First-principles data

Crystal	Space group	Case	Theory	Computed bandgap energy [eV]
SnZnS2	P-3m1, No. 164	-	hybrid DFT (HSE06)	0.00
Pb4Sn3Se2Te5	R3m	-0.75% biaxial strain in the (0001) plane	DFT (r2SCAN)	0.47
calcium tellurite (CaTeO3)	P2_1/c, No. 14	-	hybrid DFT (HSE06)	4.66
HfMo3C2N2	C2/m, No. 12	-	hybrid DFT (HSE06)	0.00
Hf4MgGaN2	P-6m2, No. 187	-	optB88-vdW	0.00
titanium monoselenide (TiSe)	Pnma, No. 62	+1.6% strain along [001], no Poisson relaxation	DFT (r2SCAN)	0.00
NbMoCu3Al3	Pmm2, No. 25	under uniaxial strain of +2.4% in the [001] direction	OFR2	0.00
Gd2MoO2	I4/mmm, No. 139	cell parameters taken from Gd2BiO2	hybrid DFT (HSE06)	0.00
Sr2LaTaO6	R-3, No. 148	cell parameters taken from Ca2LaTaO6	DD-r2SCANH	6.28
manganese tetraboride (MnB4)	Pnnm, No. 58	+3% biaxial strain in (100), no Poisson relaxation	MS0	0.00
V2Pt3S4Se6	P3m1	-	r2SCAN+D3(BJ)	0.00
α-CF4	C2/c	at 3 GPa	r2SCAN+D4	11.00